First-principles data

Task: estimate the r2SCAN + T-matrix result for Ti on Si's site in 4H-SiC (P63mc) (4H polytype, quasi-cubic (k) Si site, neutral) (remark: not checked against measurements).
Answer: resonant phonon-scattering frequency 6.1 THz